Simulation summary

acetylacetone (enol) adsorbed on bare Pd(111), coverage 0.95 per nm², intact by rev-vdW-DF2 → shortest bond length between an C atom of the adsorbate and an Pd atom of the surface 2.22 Å